Simulation summary

| Formula | Symmetry | Case | Theory | Remark | Result |
|---|---|---|---|---|---|
| AlN | - | Ga_Al-V_Al associate, spin magnetic moments of 2 and 3 μB in charge states +1 and 0, respectively | r²SCAN | may be a broken-symmetry spin state; such energies were too low in their lab check | vertical luminescence energy for conduction-band electron capture, initial defect charge +1 4.17 eV; vertical optical ionization energy, hole to the valence band, initial charge state +1 0.74 eV |
| alpha-quartz GeO2 | P3121 | S on O's site, net spin 0 μB at charge +2 and 1 μB at charge +1, in a metastable form at charge +1 | HISS | it has rearranged away from the named sites; the same atoms are lower as another defect; such values missed their lab check | vertical luminescence energy for conduction-band electron capture, initial defect charge +2 1.25 eV; E_abs for electron photoemission to the conduction band from q = +1 (vertical) 5.09 eV; vertical emission energy for radiative hole capture at charge state +1 1.82 eV; vertical optical ionization energy, hole to the valence band, initial charge state +2 5.66 eV |
| beta-Si₃N₄ | P6₃/m | Mg_Si-Ti_Si associate, spin magnetic moments of 1 and 0 μB in charge states +1 and 0, respectively | r²SCAN | the spin is unsure; one charge would lose its carrier to a band; depends on the cell's size; such energies were too low in their lab check | vertical luminescence energy for conduction-band electron capture, initial defect charge +1 4.82 eV; vertical optical ionization energy, hole to the valence band, initial charge state +1 0.16 eV |
| cubic Y2O3 | Ia-3 | N on O's site, net spin 1 μB at charge +2 and 0 μB at charge +1 | DD-r2SCAN | one charge is never the lowest (negative U); the spin is unsure; such values missed their lab check | vertical luminescence energy for conduction-band electron capture, initial defect charge +2 2.70 eV; E_abs for electron photoemission to the conduction band from q = +1 (vertical) 5.41 eV |